Simulation summary

tetragonal Al6Sb5Bi (P-4m2) by HSE → calculated bandgap energy 1.63 eV